DFT results

Li1 Nd2 Si2 in P4/mbm, #127, (2 1 1) surface | r2SCAN | vacuum work function 3.24 eV
Ca1 Pd1 Zn1 in Pnma, #62, (1 0 1) surface | r2SCAN | vacuum work function 2.84 eV
Mn3Ir in P63/mmc, (10-13) surface | r2SCAN | vacuum work function 4.19 eV
Ca2 Mn1 Pt2 in Immm, #71, (0 0 1) surface | r2SCAN | vacuum work function 2.43 eV
ScZrC2 in R-3m, (10-14) surface | r2SCAN | vacuum work function 4.30 eV
orthorhombic TaNi₃, (1 0 2) surface, no spin | r2SCAN | vacuum work function 4.75 eV
Lu1 Ru1 in Pm-3m, #221, (3 1 0) surface | r2SCAN | vacuum work function 3.51 eV
YPdCu in Pmma, (111) surface | r2SCAN | vacuum work function 3.58 eV
Zr2Co3Ni4 in Fmmm, (100) surface | r2SCAN | vacuum work function 4.03 eV
B4 Th1 W1 in Cmmm, #65, (0 1 0) surface | r2SCAN+rVV10 | vacuum work function 3.16 eV
NbAu3 in Pmmn, (010) surface | r2SCAN | vacuum work function 4.81 eV
Be1 Ta1 in Cmcm, #63, (0 0 1) surface | r2SCAN | vacuum work function 4.07 eV
Al1 Ti2 Zn2 in P4/m, #83, (2 1 1) surface | r2SCAN | vacuum work function 4.30 eV
Cu1 In1 in Pnma, #62, (1 0 0) surface | RPBE | vacuum work function 3.93 eV
Hf3 Si1 in P4₂/n, #86, (2 1 0) surface | r2SCAN | vacuum work function 3.79 eV
Ca1 Co3 Si2 in Imma, #74, (1 2 1) surface | r2SCAN | vacuum work function 3.82 eV
Ge1 Ir2 Ni8 in C2/m, #12, (1 1 2) surface | r2SCAN | vacuum work function 5.10 eV
FeCo6Ga5 in Cmmm, (010) surface | r2SCAN | vacuum work function 4.75 eV
B3 Fe1 Mn1 in Cmcm, #63, (1 3 1) surface | r2SCAN | vacuum work function 4.88 eV
B1 C1 Sc1 in P6₃/mmc, #194, (0001) surface | r2SCAN | vacuum work function 3.81 eV
Nb5 Ta4 Ti2 in P-1, #2, (1 1 -2) surface | r2SCAN | vacuum work function 4.64 eV
Al1 Pd4 Si1 in Pmc2₁, #26, (0 1 0) surface | r2SCAN | vacuum work function 4.68 eV
Ca1 Cu1 Mg3 in Pnma, #62, (1 0 1) surface | r2SCAN | vacuum work function 3.05 eV
Ge6 Ni4 Sc5 in Immm, #71, (0 0 1) surface, no spin | r2SCAN+rVV10 | vacuum work function 3.18 eV
C14 ZrAl₂, (10-10) surface | r2SCAN | vacuum work function 3.83 eV
Fe3 Ni1 in Cmmm, #65, (1 1 2) surface | r2SCAN | vacuum work function 4.85 eV
Mo1 Te1 in P6₃/m, #176, (12-30) surface | r2SCAN+rVV10 | vacuum work function 5.12 eV
Y5Ir3 in P4/ncc, (221) surface | r2SCAN | vacuum work function 3.06 eV
Ca1 In1 Rh1 in Pnma, #62, (1 1 2) surface | r2SCAN+rVV10 | vacuum work function 3.66 eV
Ge2 Ni1 Zr2 in C2/m, #12, (0 0 1) surface, no spin | LDA | vacuum work function 4.75 eV
BaNi2Al9 in P6/mmm, (20-21) surface, no spin | r2SCAN | vacuum work function 3.96 eV
N2 Zr5 in C2/c, #15, (7 1 -1) surface | PBEsol | vacuum work function 3.26 eV